| formula | system | method | remark | log10 of the equilibrium site occupancy (fraction of sites) by the intact molecule at 250 °C, neglecting reactions |
|---|---|---|---|---|
| Si₀.₅Ge₀.₅(100) with OH on the Si end and H on the Ge end of each dimer, placed on alternate sides of the row | bis(ethylcyclopentadienyl)ruthenium adsorbed on a full inhibitor layer of (dimethylamino)trimethylsilane (bound by SiMe3(NMe2) + H* → SiC3H9* + C2H7N; 3.3 per nm²), 1.22 nm² cell, gas at 10 Pa | transition-state theory on r2SCAN+rVV10 | not checked against measurements; one random arrangement of the alloy; with estimated vibrations | -9.7 |